the gas-phase metathesis of RhCl3 with SiH3N(CH3)2 to form Rh(N(CH3)2)Cl2 and SiH3Cl was studied in ωB97M-V//ωB97X-D3(BJ) (remark: not checked against measurements; the saddle lies below the separated products; a ground state's spin is unsure; part of the path wasn't followed, so the barrier may be higher), where its singlet TS enthalpy at 298 K with respect to the isolated reactants equals -116.8 kJ/mol.
the gas-phase ligand exchange Ni(acac)2 + AlH(CH3)2 → NiH(acac) + Al(acac)(CH3)2 (acac: acetylacetonate) was studied in ωB97M-V//ωB97X-D3(BJ) (remark: not checked against measurements; a ground state's spin is unsure), where its TS enthalpy at 298 K vs. separated reactants (triplet path, step 2 of 2) equals -119.2 kJ/mol.
the gas-phase reaction Hf(CH3O)(MeCp)2(CH3) + cyclo[OSiH2OSiH2OSiH2] → Hf(OSiH2OSiH2OSiH2CH3)(CH3O)(MeCp)2 (second reactant: a molecular model of a siloxane ring of three Si; surface modeled: silica) was studied in ωB97M-V//ωB97X-D3(BJ) (remark: not checked against measurements; part of the path wasn't followed, so the barrier may be higher), where its singlet TS enthalpy at 298 K with respect to the isolated reactants equals 79.0 kJ/mol.
Within r²SCAN-D4//ωB97X-D3(BJ), the exchange reaction NbI5(g) + Al(C2H5)3(g) → Nb(C2H5)I4(g) + Al(C2H5)2I(g) (remark: not checked against measurements; one step's saddle wasn't found in DFT) is found to have a relative enthalpy ΔH of the singlet TS in step 1 of 2 at 298 K (separated reactants as zero) of -16.7 kJ/mol.
Within r²SCAN-D4//ωB97X-D3(BJ), the gas-phase silylation Ir(acac)(COD) + SiHCl3 → Ir(SiCl3)(COD) + Hacac (Hacac: acetylacetone (enol), acac: acetylacetonate, cod: 1,5-cyclooctadiene) (remark: not checked against measurements) is found to have a relative enthalpy ΔH of the singlet TS in step 1 of 2 at 298 K (separated reactants as zero) of 16.2 kJ/mol.
the exchange reaction HfF4(g) + BBr3(g) → HfBrF3(g) + BBr2F(g) was studied in ωB97M-V//ωB97X-D3(BJ) (remark: not checked against measurements; part of the path wasn't followed, so the barrier may be higher), where its singlet TS enthalpy at 298 K with respect to the isolated reactants equals -12.9 kJ/mol.
Within PW6B95-D3(BJ)//ωB97X-D3(BJ), the gas-phase protolysis Ni(Me-amd)2 + HI → Ni(Me-amd)I + HMe-amd (HMe-amd: N,N'-dimethylacetamidine, Me-amd: N,N'-dimethylacetamidinate) (remark: the same calculation in ωB97M-V missed its lab check on activation energies; spin-contaminated) is found to have a relative enthalpy ΔH of the singlet TS in step 2 of 2 at 298 K (separated reactants as zero) of -87.4 kJ/mol.
Within PBE0-D3(BJ)//ωB97X-D3(BJ), the gas-phase ligand exchange Sc(Me-amd)Cp2 + Si2H6 → ScHCp2 + CH3NC(CH3)N(CH3)SiH2SiH3 (Me-amd: N,N'-dimethylacetamidinate) (remark: not checked against measurements) is found to have a relative enthalpy ΔH of the singlet TS in step 1 of 2 at 298 K (separated reactants as zero) of 43.7 kJ/mol.
Within PBE0-D3(BJ)//ωB97X-D3(BJ), the formation of Ir(NH2)2Cl3 from IrCl3 and N2H4 by gas-phase oxidative addition (remark: the same calculation in ωB97M-V missed its lab check on activation energies; DFT didn't confirm the whole path; part of the path wasn't followed, so the barrier may be higher; strong spin-orbit coupling is left out) is found to have a relative enthalpy ΔH of the singlet TS in step 2 of 2 at 298 K (separated reactants as zero) of -138.7 kJ/mol.
Within r²SCAN-D4//ωB97X-D3(BJ), the gas-phase reaction Ru(C2H5)Cp(CO)2 + Si(NH2)(OSiH3)3 → Ru(NHSi(OSiH3)3)Cp(CO)2 + C2H6 (second reactant: a molecular model of an amino group on oxide; surface modeled: silicon oxynitride) (remark: not checked against measurements) is found to have a relative enthalpy ΔH of the singlet TS in step 3 of 3 at 298 K (separated reactants as zero) of 36.8 kJ/mol.
the gas-phase reaction MoH2Cp2 + Si(NH2)(OSiH3)3 → MoH2(NH2)Cp + Si(OSiH3)3(cyclo[CHCHCHCHCH]) (second reactant: a molecular model of an amino group on oxide; surface modeled: silicon oxynitride) was studied in ωB97M-V//ωB97X-D3(BJ) (remark: not checked against measurements; the saddle lies below the separated products; another of the model's groups binds in the highest saddle, which may lie too low; part of the path wasn't followed, so the barrier may be higher), where its singlet TS enthalpy at 298 K with respect to the isolated reactants equals 226.6 kJ/mol.
the exchange reaction MoOF4(g) + SiH2I2(g) → MoOF3I(g) + SiH2FI(g) was studied in PBE0-D3(BJ)//ωB97X-D3(BJ) (remark: not checked against measurements; part of the path wasn't followed, so the barrier may be higher), where its singlet TS enthalpy at 298 K with respect to the isolated reactants equals 44.1 kJ/mol.